Formula & Functional & Remark & Result \\
\hline
Ba2MgWO6(110)/SrTiO3(110) heterojunction, coincidence cell 2 & r2SCAN+rVV10 with HSE06 band edges & - & valence band offset (Ba2MgWO6 relative to SrTiO3) -0.521 eV; conduction band offset (Ba2MgWO6 relative to SrTiO3) 0.433 eV \\
orthorhombic perovskite BaTiO3(010)/Si(100) heterojunction, coincidence cell 2 & r2SCAN+rVV10 with HSE06 band edges & - & valence band offset (BaTiO3 relative to Si) -2.98 eV; conduction band offset (BaTiO3 relative to Si) -0.577 eV \\
P63/mmc BN(0001) on C2/m In2Si2O7(110) & r2SCAN+rVV10 with HSE06 band edges & - & valence band offset (BN relative to In2Si2O7) 1.50 eV; conduction band offset (BN relative to In2Si2O7) 2.24 eV \\
FeF2(001)/Er2O2Se(0001) heterojunction & r2SCAN+rVV10 with HSE06 band edges & 4f levels left out & valence band offset (FeF2 relative to Er2O2Se) -0.478 eV; conduction band offset (FeF2 relative to Er2O2Se) 0.258 eV \\
MgSe(100)/Ge3N4(10-10) heterojunction & r2SCAN+rVV10 with HSE06 band edges & - & valence band offset (MgSe relative to Ge3N4) 0.207 eV; conduction band offset (MgSe relative to Ge3N4) -1.08 eV \\
Cc BiScO3(010) on I-42d CuGaS2(101) & r2SCAN+rVV10 with HSE06 band edges & - & valence band offset (BiScO3 relative to CuGaS2) -1.90 eV; conduction band offset (BiScO3 relative to CuGaS2) -0.497 eV \\
CaHBr(001)/KNbO3(010) heterojunction, coincidence cell 3 & r2SCAN+rVV10 with HSE06 band edges & - & valence band offset (CaHBr relative to KNbO3) 0.597 eV; conduction band offset (CaHBr relative to KNbO3) 2.46 eV \\
P-4m2 CdZnTe2(100) [zincblende (110)] on Fd-3m MgSc2S4(110) & r2SCAN+rVV10 with HSE06 band edges & - & valence band offset (CdZnTe2 relative to MgSc2S4) 1.96 eV; conduction band offset (CdZnTe2 relative to MgSc2S4) 0.881 eV \\